DFT results

trigonal Ta$_2$Sr$_4$O$_9$ (P-3c1, #165)
functional: r2SCAN shifted to the HSE06 gap
refractive index in the long-wavelength limit: 1.88
high-frequency relative permittivity: 3.54
refractive index at 589 nm: 1.91
long-wavelength Δn: 0.052
optical anisotropy Δn (589 nm): 0.055
Abbe's number: 42

orthorhombic cobalt hydroxyarsenate (Co$_2$(AsO$_4$)(OH)) (Pnnm, #58)
functional: r2SCAN+U shifted to the HSE06 gap
refractive index in the long-wavelength limit: 1.77
high-frequency relative permittivity: 3.13
refractive index at 589 nm: 1.80
long-wavelength Δn: 0.015
optical anisotropy Δn (589 nm): 0.017
Abbe's number: 35

triclinic C$_{15}$H$_{14}$N$_2$O (P-1, #2)
functional: r2SCAN+rVV10 shifted to the HSE06 gap
refractive index in the long-wavelength limit: 1.77
high-frequency relative permittivity: 3.14
refractive index at 589 nm: 1.81
long-wavelength Δn: 0.241
optical anisotropy Δn (589 nm): 0.265
Abbe's number: 27

tetragonal TlRbIBr (P4/mmm, #123)
functional: r2SCAN+rVV10 shifted to the HSE06 gap
refractive index in the long-wavelength limit: 1.95
high-frequency relative permittivity: 3.81
refractive index at 589 nm: 2.04
long-wavelength Δn: 0.133
optical anisotropy Δn (589 nm): 0.173
Abbe's number: 14

monoclinic NpTl$_3$Cs$_2$O$_6$ (C2/m, #12)
functional: r2SCAN shifted to the HSE06 gap
refractive index in the long-wavelength limit: 2.09
high-frequency relative permittivity: 4.38
refractive index at 589 nm: 2.18
long-wavelength Δn: 0.096
optical anisotropy Δn (589 nm): 0.104
optical absorption edge at 1 μm⁻¹ (direct transitions only): 3.27 eV

C6H4CdN4S2 (P21/m)
functional: r2SCAN+rVV10 shifted to the HSE06 gap
refractive index in the long-wavelength limit: 1.87
high-frequency relative permittivity: 3.50
refractive index at 589 nm: 1.93
long-wavelength Δn: 0.486
optical anisotropy Δn (589 nm): 0.525
Abbe's number: 21

rhombohedral TcSc$_3$Li$_3$O$_8$ (R-3m, #166)
functional: r2SCAN shifted to the HSE06 gap
refractive index in the long-wavelength limit: 1.99
high-frequency relative permittivity: 3.94
refractive index at 589 nm: 2.03
long-wavelength Δn: 0.172
optical anisotropy Δn (589 nm): 0.192
Abbe's number: 30

orthorhombic GaCsH$_2$ (Pnma, #62)
functional: r2SCAN shifted to the HSE06 gap
refractive index in the long-wavelength limit: 2.20
high-frequency relative permittivity: 4.85
refractive index at 589 nm: 3.08
long-wavelength Δn: 0.639
optical anisotropy Δn (589 nm): 2.462
optical absorption edge at 1 μm⁻¹ (direct transitions only): 1.95 eV